DFT results

1. HCN* → CH* + N* on Ru(101̄1): rev-vdW-DF2 (remark: not checked against measurements) reaction energy (each species adsorbed separately) -1.16 eV
2. the reaction Mo((CH3)3CN)2(N(CH3)2)2* → Mo((CH3)3CN)(N(CH3)2)2* + (CH3)3CN* on Mo(111): RPBE//rev-vdW-DF2 (remark: this method puts whole depositions too far uphill) reaction energy (each species adsorbed separately) -2.60 eV
3. CH₃F(a) → CH₃(a) + F(a) on the Al-terminated (110) face of Al₃Ti: RPBE//rev-vdW-DF2 (remark: not checked against measurements) reaction energy (each species adsorbed separately) -1.76 eV
4. non-crystalline Al₂O₃ with 7.2 surface OH groups per square nanometer, reaction Mo(CO)6 → Mo(CO)5* + CO at a full inhibitor layer of HCOOH (bound by HCOOH + OH* → CHO2* + H2O; 4.5 per nm²), 1.11 nm² cell: rev-vdW-DF2//r²SCAN+rVV10 (remark: not checked against measurements; one patch of a glass that a learned potential made; the slab has a lower form) reaction energy (from the separated reactants to the adsorbed products) 1.61 eV, reaction energy (from the separated reactants to the separated products) 1.77 eV